First-principles data

compound; system; method; remark; atoms-in-molecules (AIM) Bader charge of Sn [e]; outward displacement of the Sn atom [Å]; length of the shortest bond between Sn and a surface atom [Å]; number of bonds anchoring the tin atom to the surface that remain
fluorinated (110) face of rutile-phase SnO2 carrying 9.3 fluorine atoms per square nanometer; top Sn atom (originally bonded to 5 O and 1 F) carrying 1 Br (the surface has 1 F fewer), 1.29 nm² slab cell; r2SCAN+rVV10; sensitive to the slab's thickness; 2.42; 0.07; 2.10; 5